Simulation summary

MoB2S4 [P3]; r²SCAN+rVV10; crystallographic density Dx 3.61 g/cm3; E_compound − E_competing phases 22 meV atom⁻¹; energy of cohesion 5.10 eV/atom
ZrNbC2 [#166]; DFT (r2SCAN); crystallographic density Dx 7.16 g/cm3; E_compound − E_competing phases -4 meV atom⁻¹; energy of cohesion 7.68 eV/atom; DOS(EF) 0.31 per eV per atom
K2TiTeO6 [Fm-3m]; DFT (r2SCAN); crystallographic density Dx 4.87 g/cm3; E_compound − E_competing phases 23 meV atom⁻¹; energy of cohesion 4.66 eV/atom
GaSiAsSe [#160]; r²SCAN+rVV10; crystallographic density Dx 4.41 g/cm3; E_compound − E_competing phases 33 meV atom⁻¹; energy of cohesion 3.78 eV/atom
TiSnSi2Se6 [#163]; r²SCAN+rVV10; crystallographic density Dx 4.67 g/cm3; E_compound − E_competing phases 35 meV atom⁻¹; energy of cohesion 4.09 eV/atom
BeZn8As6 [#35]; DFT (r2SCAN); crystallographic density Dx 5.81 g/cm3; E_compound − E_competing phases 19 meV atom⁻¹; energy of cohesion 2.38 eV/atom
GeSeS [#122]; DFT-PBEsol; crystallographic density Dx 2.03 g/cm3; E_compound − E_competing phases 24 meV atom⁻¹ [measured: GeSeS (α): density = 4 g/cm³]
ordered Hf0.5Zr2.5N4 [#8]; DFT (r2SCAN); crystallographic density Dx 7.27 g/cm3; E_compound − E_competing phases 27 meV atom⁻¹; energy of cohesion 7.02 eV/atom
KGeH3 [Pnma]; DFT (r2SCAN); crystallographic density Dx 2.28 g/cm3; E_compound − E_competing phases -31 meV atom⁻¹; energy of cohesion 2.53 eV/atom
PbZnF6 [#148]; DFT (r2SCAN); crystallographic density Dx 5.81 g/cm3; E_compound − E_competing phases -32 meV atom⁻¹; energy of cohesion 3.49 eV/atom
Mo2SiS6 [#164]; r²SCAN+rVV10; crystallographic density Dx 4.20 g/cm3; E_compound − E_competing phases 40 meV atom⁻¹; energy of cohesion 4.79 eV/atom
ScNb3O [#123]; DFT-PBEsol; crystallographic density Dx 7.28 g/cm3; E_compound − E_competing phases 168 meV atom⁻¹; DOS(EF) 0.68 per eV per atom